Simulation summary

Task: estimate the r2SCAN meta-GGA result for Si replacing Hf, plus added H, near the interface of an amorphous HfO2 layer on amorphous InGaZnO4 (z = 2.6 Å into amorphous HfO2, with z = 0 at interface 1) (remark: one site in one model; includes a wider rearrangement of the stack; not checked against measurements).
Answer: energy to release H to an interstitial site 5.6 Å into amorphous HfO2, Fermi level at the VBM of amorphous InGaZnO4 0.24 eV

Task: estimate the HSE06+D3(BJ) result for an O vacancy with added H near the interface of amorphous HfO2 on monolayer WS2 (1.1 Å into the amorphous HfO2 from interface 1) (remark: one site in one model; the defect moves or rebonds away from this site; a lower structure may be missing; not checked against measurements).
Answer: binding energy (positive if bound) relative to interstitial H 5.6 Å into the amorphous HfO2 (Fermi level at the CBM of monolayer WS2) -0.01 eV